Simulation summary

We ran DFT-HSE06 on a (101) surface slab of PdPt₄Fe (about 11 Å thick, with Ni for the outermost Pt) and found that its total magnetic moment per atom is 0.97 μ_B/atom.
When GaMn₂W (Fm3̄m) is calculated with r2SCAN-L, the total magnetic moment per atom is 0.24 μ_B/atom.
When the (110) surface of RhNi4 (I4/mmm) (7.2 Å film) is calculated with DFT-PBEsol, the total magnetic moment per atom is 0.72 μ_B/atom.
When CuSnO₃ (copper stannate) (Pmma) is calculated with rev-vdW-DF2, the total magnetic moment per atom is 0.20 μ_B/atom.
We ran DFT-r2SCAN on the (10-10) surface of NiGaF6 (R-3) (7.1 Å film) (remark: doubtful) and found that its total magnetic moment per atom is 0.23 μ_B/atom.
We ran DFT-PBEsol on the (110) surface of Fe3CoPt4 (P4/mmm) (5.7 Å film) and found that its total magnetic moment per atom is 1.59 μ_B/atom.
We ran DFT-HSE06 on a (110) surface slab of Al₃CuFe₂ (about 8 Å thick, with Ag for the outermost Cu) and found that its total magnetic moment per atom is 0.81 μ_B/atom.
We ran DFT-r2SCAN on the (110) surface of RhPd4Ni4 (I4/mmm) (5.6 Å film) and found that its total magnetic moment per atom is 0.67 μ_B/atom.
When Au₁₂MoCr₂ (I4/m) is calculated with DFT (LDA), the total magnetic moment per atom is 0.52 μ_B/atom.
We ran DFT-PBEsol on the (010) surface plane of Zn₂NiPd₃ (Cmmm) (19.0 Å film) and found that its total magnetic moment per atom is 0.04 μ_B/atom.
When Sn₅AlMn₆Zr (P6̄m2) is calculated with BEEF-vdW, the total magnetic moment per atom is 1.08 μ_B/atom.
When NiCoIr₂Zr₂Hf₂ (P4̄m2) is calculated with HSE12s, the total magnetic moment per atom is 0.38 μ_B/atom.
We ran PBEsol+SOC on Cu₂Ag₃Co (C2/m) and found that its total magnetic moment per atom is 0.25 μ_B/atom.
We ran DFT-PBEsol on the (0001) surface plane of NiBa₂F₆ (P3̄m1) (9.0 Å film) and found that its total magnetic moment per atom is 0.22 μ_B/atom.
When the (100) surface of YMn2PN (Cmcm) (7.1 Å film) is calculated with HSE12s, the total magnetic moment per atom is 1.76 μ_B/atom.
We ran DFT-PBEsol on the (100) surface of CrPd8 (I4/mmm) (12.3 Å film) (remark: not the ground state) and found that its total magnetic moment per atom is 0.28 μ_B/atom.